orthorhombic Cs₂MgInSb₂ (Ibam) by r2SCAN+rVV10 => heat of formation -0.59 eV atom⁻¹
Hg3Se2Br2 (C2/m) by r2SCAN+rVV10 => heat of formation -0.44 eV atom⁻¹
C20H10N4O4 (Cmce) by r2SCAN+rVV10 => heat of formation -0.14 eV atom⁻¹
FrRbH2 (P4/mmm) by r2SCAN+rVV10 => heat of formation -0.23 eV atom⁻¹